Calculated properties

Q: What does r2SCAN meta-GGA give for Ge impurity at the bcc-Mo Σ13(510)[001] STGB (solute swapped for a Mo atom 1.3 Å from the plane of the boundary, one per 0.76 nm² of boundary area) (remark: this method missed its lab check)?
A: The segregation energy from a substitutional site in bulk Mo (negative if bound) is -1.00 eV.